Computed values

According to r²SCAN+rVV10 shifted to the HSE06 gap, K2Ac2NpS6 (C2/m) has a refractive index along c* at a wavelength of 589 nm of 2.01, a RI at 589 nm (along a) of 2.19 and a refractive index n_b at 589 nm of 2.19.
According to r2SCAN meta-GGA, Ba3Ge4Si2 (C2/m) has an elastic constant C44 of 25.4 GPa, an elastic constant C55 of 29.0 GPa, an elastic constant C66 of 34.5 GPa, an elastic constant C15 of 1.2 GPa, an elastic constant C25 of -4.2 GPa and an elastic constant C35 of -6.3 GPa.
According to r2SCAN meta-GGA, K3Rh2O6 (R-3) has a formation energy per atom of -1.26 eV/atom.
According to r2SCAN meta-GGA, Th2ScAl3 (P6_3/mmc) has an average volume per atom of 23.1 Å^3/atom.
According to r2SCAN meta-GGA, Zn3Ga2Al3 (Immm) has a resistivity × MFP, worst axis of 7.80 ×10⁻¹⁶ Ω m².
According to HSE06 hybrid DFT, La2MnIr4As3 (P-4m2) has a computed energy gap of 0.00 eV.
At the r2SCAN meta-GGA level, CuAlGeS4 (I-4) shows a sulfur 3p occupation number per atom of 4.7 and a sulfur 3p band centre (filled states only, valence band top at zero) of -3.25 eV.
According to r²SCAN+rVV10, C18H42N4O4 (P-1) has a ratio of bulk to shear moduli (K/G) of 2.44, a longitudinal speed of sound of 4.74 km s⁻¹, a transverse acoustic velocity of 2.44 km s⁻¹, a v_m of 2.73 km s⁻¹, a θ_D of 417 K and a κ_ph,min of 1.4 W/mK.
At the r2SCAN meta-GGA level, CaRuCuSi2 (I-4m2) shows an average volume per atom of 16.3 Å^3/atom.
According to r²SCAN shifted to the HSE06 gap, Ba2Pb2Cu2TaO8Cl (P4/mmm) has an ordinary-ray index of refraction at a wavelength of 589 nm of 2.51 and a refractive index along the c axis at 589 nm of 2.17.
According to r2SCAN meta-GGA, RaLu2F8 (C2/m) has a compression modulus of 96 GPa.
According to r2SCAN meta-GGA, Sc3Ir4Al (Pmmm) has a lightness in the CIE L*a*b* color space of 76, a CIELAB a* (+ red, − green) of 0.00, a CIELAB yellow-blue coordinate b* of 10 and a C* value in CIELAB color space of 10.
At the r2SCAN meta-GGA level, Ca2Pd3Cu (R-3m) shows a lightness in the CIE L*a*b* color space of 80, a CIELAB a* (+ red, − green) of -2, a CIELAB yellow-blue coordinate b* of 6 and a C* value in CIELAB color space of 6.
At the r2SCAN meta-GGA level, Y3CuN (Cmcm) shows a nearest-neighbour bond length d(Y–N) of 2.43 Å and a nearest-neighbour bond length d(Y–Cu) of 2.89 Å.
At the r2SCAN meta-GGA level, CaIrIn4 (Cmcm) shows an optical reflectivity R at 450 nm of 58 %, an optical reflectivity R at 550 nm of 61 %, an optical reflectivity R at 633 nm of 61 % and an optical reflectivity R at 650 nm of 62 %.
At the r²SCAN+U level, Fr2NaNiF6 (I4/mmm) shows a Curie transition temperature of 1.7 K, a T_MFA of 2.2 K, a T_CW of 2.2 K, a bandwidth of the spin-wave dispersion of 2.4 meV, a spin wave stiffness D of 6.9 meV Å² and an exchange stiffness constant of 0.02 pJ/m.
At the HSE06 hybrid DFT level, Bi2Te (P-3m1) shows a computed energy gap of 0.00 eV.
According to r²SCAN+rVV10, C12H8N4NiO2 (P2_1/c) has a compression modulus of 30 GPa.
At the r²SCAN+U+rVV10 level, RbMnAuCl6 (C2) shows a nearest-neighbour bond length d(Au–Cl) of 2.30 Å, a nearest-neighbour bond length d(Mn–Cl) of 2.37 Å and a nearest-neighbour bond length d(Rb–Cl) of 3.22 Å.
At the r2SCAN meta-GGA level, Y3Pt2Sn3 (Cmcm) shows a nearest-neighbour bond length d(Pt–Sn) of 2.66 Å and a nearest-neighbour bond length d(Y–Pt) of 3.03 Å.
At the r2SCAN meta-GGA level, Rh4Zn3As (P4/mmm) shows an interband contribution to ε_2 at 3 eV of 14 and an interband contribution to ε_2 at 5 eV of 6.3.
According to r2SCAN meta-GGA, Sr6ZnIr2O12 (C2/m) has a magnetic moment per atom of 0.00 μB/atom.
At the r2SCAN meta-GGA level, Th2CoC (Cmcm) shows a density of states at the Fermi energy of 0.58 per eV per atom.
At the r2SCAN meta-GGA level, NdCd (Pm-3m) shows an abs. cross section per particle volume (small sphere in water, 400–700 nm) of 19 μm²/μm³ and an abs. cross section per particle volume (small sphere in water, 700–1350 nm) of 5.9 μm²/μm³.
At the r²SCAN+U+rVV10 level, RbCo2SbCl8 (R-3) shows an absolute value of eQV_zz/h at the cobalt nucleus of 8.81 MHz, a maximum cobalt nuclear quadrupole resonance (NQR) frequency of 1.89 MHz, an EFG V_zz (Sb) of -0.51 ×10²¹ V/m², a Sb quadrupolar asymmetry parameter η_Q of 0.00, an absolute value of eQV_zz/h at the antimony nucleus of 6.66 MHz and a maximum antimony nuclear quadrupole resonance (NQR) frequency of 2.00 MHz.
According to r2SCAN meta-GGA, TaVSi (Pnma) has a compression modulus of 221 GPa.
At the r2SCAN meta-GGA level, GaAl7N8 (Cm) shows a mean atoms-in-molecules (AIM) basin volume for Ga of 8.9 Å^3, a mean atoms-in-molecules (AIM) basin volume for Al of 3.8 Å^3 and a mean atoms-in-molecules (AIM) basin volume for N of 16.6 Å^3.
At the r²SCAN+U level, ordered Ba0.5Sr3.5MnTi3O12 (Amm2) shows an oxygen 2p occupation number per atom of 5.1 and an oxygen 2p band centre (filled states only, valence band top at zero) of -2.31 eV.
At the r2SCAN meta-GGA level, BiNb6Te8 (P-3) shows a Bi spin moment magnitude (with SOC) of 0.00 μB.
According to r2SCAN meta-GGA, YZrRu4 (F-43m) has an unscreened Drude plasma frequency ħω_p of 2.88 eV, a lowest-energy plasmon of 10.38 eV, a −ε′/ε″ (633 nm) of 0.33, a solar absorptance α_s (opaque) of 30 %, a T_vis of a 10 nm film of 8 % and a mean ε2 over 800–2500 nm (interband only, no Drude term) of 67.
According to r2SCAN meta-GGA, Mg4Cu2Zn3 (C2/m) has a modulus of elasticity in shear of 33.3 GPa, an elastic modulus (E) of 85.4 GPa, a Poisson's ratio ν of 0.28, a mass density of 4.63 g/cc, a modulus of hydrostatic compression of 63.7 GPa and a Ranganathan–Ostoja-Starzewski anisotropy index of 0.96.
At the r2SCAN meta-GGA level, CaPaF6 (Fm-3m) shows an average volume per atom of 22.1 Å^3/atom.